Computed values

The (Al(Si) + Vac(C)) complex in 4H-SiC (4H, q = -1, Cs symmetry) was studied in HSE06 at r2SCAN's lattice (remark: the ground state's spin is unsure), where its average Al–C bond length over 3 bonds to the defect Al equals 1.995 Å.